Calculated properties

* InAu2CuO6 (space group C2/c): HSE06+SOC intrinsic carrier conc. (T = 900 K) 1.2e+16 cm^-3
* MgBaGe (space group P4/nmm): r2SCAN+SOC (remark: The undoped crystal's own electrons and holes change the coefficient by 10 μV/K or more up to 10²⁰ per cm³ at 300 K, up to 10²⁰ at 600 K and up to 10²¹ at 900 K, and the second set's often at heavier doping and lower temperature too. Those values hang on the overlap, and on giving electrons and holes the same relaxation time. r2SCAN can close a real gap. HSE06 gives these bands no gap) intrinsic carrier conc. (T = 300 K) 1.6e+20 cm^-3, intrinsic carrier conc. (T = 600 K) 1.7e+20 cm^-3, intrinsic carrier conc. (T = 900 K) 2e+20 cm^-3
* Ge-III: HSE06+SOC intrinsic carrier conc. (T = 600 K) 5.6e+15 cm^-3, intrinsic carrier conc. (T = 900 K) 2.6e+17 cm^-3
* As5Te7I (space group Cm): r2SCAN+SOC (remark: The undoped crystal's own electrons and holes change the coefficient by 10 μV/K or more up to 10¹⁹ per cm³ at 600 K and up to 10²⁰ at 900 K, and the second set's often at heavier doping and lower temperature too. Those values, of which some even have their sign reversed, hang on the gap, and on giving electrons and holes the same relaxation time. r2SCAN usually makes a gap too narrow. HSE06 gives these bands a gap of 0.57 eV) intrinsic carrier conc. (T = 300 K) 2.2e+16 cm^-3, intrinsic carrier conc. (T = 600 K) 2.9e+18 cm^-3, intrinsic carrier conc. (T = 900 K) 1.9e+19 cm^-3
* Ge2Sb2Se5 (space group P-3m1): HSE06+SOC intrinsic carrier conc. (T = 300 K) 1.3e+15 cm^-3, intrinsic carrier conc. (T = 600 K) 2.2e+17 cm^-3, intrinsic carrier conc. (T = 900 K) 2.3e+18 cm^-3
* Sr4As2O (space group I4/mmm): HSE06+SOC intrinsic carrier conc. (T = 900 K) 1.1e+15 cm^-3
* Al8SbAs7 (space group F-43m): r2SCAN+SOC intrinsic carrier conc. (T = 600 K) 1.4e+14 cm^-3, intrinsic carrier conc. (T = 900 K) 1.7e+16 cm^-3
* Fe(C4H4N8)(SCN)2·2H2O (space group P-1): r2SCAN+SOC (remark: The undoped crystal's own electrons and holes change the coefficient by 10 μV/K or more up to 10¹⁹ per cm³ at 600 K and up to 10²⁰ at 900 K, and the second set's often at heavier doping and lower temperature too. Those values, of which some even have their sign reversed, hang on the gap, and on giving electrons and holes the same relaxation time. r2SCAN usually makes a gap too narrow. HSE06 gives these bands a gap of 1.83 eV; The holes are so heavy that they may hop rather than move in bands, which the calculation assumes) intrinsic carrier conc. (T = 600 K) 2.5e+18 cm^-3, intrinsic carrier conc. (T = 900 K) 3.5e+19 cm^-3